DFT results

| formula | space group | method | DOS(E<sub>F</sub>) [per eV per atom] |
|---|---|---|---|
| Y<sub>2</sub>Rh<sub>6</sub>C | Fm-3m, No. 225 | r2SCAN | 0.68 |
| Hf<sub>5</sub>ZrN<sub>5</sub> | C2/m, No. 12 | r2SCAN | 0.30 |
| YGe<sub>2</sub> | Cmcm, No. 63 | r2SCAN | 0.43 |
| Nb<sub>6</sub>MnRh | I4/mmm, No. 139 | r2SCAN | 0.62 |
| RhPd<sub>2</sub>Pt | P4/mmm, No. 123 | r2SCAN | 1.30 |
| MnPt<sub>5</sub>Sb | P4/mmm, No. 123 | r2SCAN | 0.42 |
| Co<sub>2</sub>SiP | P2<sub>1</sub>/c, No. 14 | r2SCAN | 0.17 |
| Sr<sub>2</sub>IrZn<sub>3</sub>Ga<sub>4</sub> | P-4m2, No. 115 | r2SCAN | 0.45 |
| Y<sub>8</sub>InAl<sub>2</sub> | Immm, No. 71 | r2SCAN | 0.73 |
| BaLaAu<sub>3</sub> | Cmcm, No. 63 | r2SCAN | 0.52 |
| ScNi<sub>8</sub>P<sub>2</sub> | C2/m, No. 12 | r2SCAN | 0.65 |
| BaAu<sub>10</sub>Al<sub>2</sub> | Fmmm, No. 69 | r2SCAN | 0.23 |